Task: estimate the r2SCAN meta-GGA result for V2Ru in P-3m1.
Answer: V/N 13.2 Å³ per atom

Q: What does PET-MAD-S 1.6 (machine-learned potential) give for Al1 B2 P3 in P3m1?
A: The V/N is 14.3 Å³ per atom.

Task: estimate the DFT-LDA result for AgYSn2 in P4/mmm (on the lattice of MgYSn2) (remark: doubtful).
Answer: mean carrier speed at the Fermi energy 6.402 10⁵ m/s

Task: estimate the HSE06 hybrid DFT result for Al1 Cu4 Mg1 in F-43m.
Answer: compression modulus 104 GPa

Q: What does DFT (PBEsol) give for Ca1 Pt4 Y3 Zn2 in C2?
A: The density of states within about 0.2 eV of the Fermi energy is 0.561 states/eV per atom, the shear modulus (VRH average) is 39.72 GPa, the Hill Young's modulus EH is 106.7 GPa, the νH is 0.343, the polycrystalline longitudinal sound velocity is 4.063 km/s and the polycrystalline shear wave velocity is 1.986 km/s.

Task: estimate the PBE0-1/3 result for F6 Ni1 Zr1 in Fm-3m ((001)-plane biaxial strain: -1.5%).
Answer: calculated VBM–CBM gap 8.95 eV

Q: What does HSE06 hybrid DFT give for Al3 Ir1 in Pm-3n (remark: doubtful: it includes the strain energy of another functional's geometry)?
A: The heat of formation is -0.75 eV/atom.

Task: estimate the MACE-MPA-0 (machine-learned potential) result for As4 Au2 Ba3 Hg2 in P-3m1.
Answer: heat of formation -0.71 eV/atom

Task: estimate the r2SCAN meta-GGA result for Ge1 Pt3 in I4/mcm.
Answer: V/N 15.3 Å³ per atom

Task: estimate the DFT (PBEsol) result for Ge1 Ta1 in I41md.
Answer: heat of formation -0.07 eV/atom

Task: estimate the vdW-DF3-opt1 result for Ca2 Co1 La4 Ni3 in Cm ((001)-plane biaxial strain: +2%).
Answer: density of states within about 0.2 eV of the Fermi energy 0.896 states/eV per atom

Task: estimate the DFT (PBEsol) result for Be1 Cd2 Mg2 Se5 in Imm2.
Answer: hole conductivity effective mass (directional harmonic mean) 0.629 m₀, shear modulus (VRH average) 18.54 GPa, Hill Young's modulus EH 49.78 GPa, νH 0.343 and polycrystalline longitudinal sound velocity 4.127 km/s